First-principles data

## gallium phosphide (110) with a scandium monosilicide overlayer
DFT-r2SCAN results
interface energy: -0.47 J/m²

## NiSi2 on ZnSe(110)
DFT-r2SCAN results
interface energy: 1.10 J/m²

## InGaP2(001) with a rhodium germanide overlayer
DFT-r2SCAN results
interface energy: 0.72 J/m²

## silicon(001) with a trimolybdenum silicide overlayer, with segregated Sn
DFT-r2SCAN results
interface energy: 1.48 J/m²

## InGaP2(001) with a WRh3 overlayer
DFT-r2SCAN results
interface energy: -0.07 J/m²

## diamond(111) with a Gd3Si5 overlayer
DFT-r2SCAN results
interface energy: 2.87 J/m²

## c-BN(110) with an Y2Au overlayer
DFT-r2SCAN results
interface energy: 2.09 J/m²

## silicon(001) with a ZrOs overlayer
DFT-r2SCAN results
interface energy: 0.84 J/m²

## zinc oxide (0001) with a gold overlayer
DFT-r2SCAN results
interface energy: 1.04 J/m²

## AlGaSb2(001) with a Ti3Ir overlayer
DFT-r2SCAN results
interface energy: 0.60 J/m²

## C49-TiSi2 on Si(001), with segregated Li
DFT-r2SCAN results
interface energy: 1.36 J/m²

## aluminum phosphide (110) with an erbium overlayer
DFT-r2SCAN results
interface energy: -1.51 J/m²

## zinc oxide (0001) with a lanthanum monosulfide overlayer
DFT-r2SCAN results
interface energy: -1.56 J/m²

## silicon(001) with a nickel disilicide overlayer, with segregated Li
DFT-r2SCAN results
interface energy: 0.29 J/m²

## zinc telluride (110) with a C49-TiSi2 overlayer
DFT-r2SCAN results
interface energy: 0.95 J/m²

## cadmium selenide (10-10) with an Er3Si5 overlayer
DFT-r2SCAN results
interface energy: -0.41 J/m²

## diamond(001) with a NbPt2 overlayer
DFT-r2SCAN results
interface energy: 4.75 J/m²

## Er3Si5 on Si(001), with segregated Mo
DFT-r2SCAN results
interface energy: 0.88 J/m²

## Hf5Si3 on Si(110), with segregated C
DFT-r2SCAN results
interface energy: 0.82 J/m²

## InAlP2(110) with a tantalum overlayer
DFT-r2SCAN results
interface energy: -0.26 J/m²

## 3C-SiC(110) with a TaNi2Ga overlayer
DFT-r2SCAN results
interface energy: 1.74 J/m²

## HfSi2 on c-BN(110)
DFT-r2SCAN results
interface energy: 2.69 J/m²

## N-terminated diamond(001) with a HfRh3 overlayer
DFT-r2SCAN results
interface energy: 2.91 J/m²

## AlGaN2(0001) with a zirconium digermanide overlayer
DFT-r2SCAN results
interface energy: 1.37 J/m²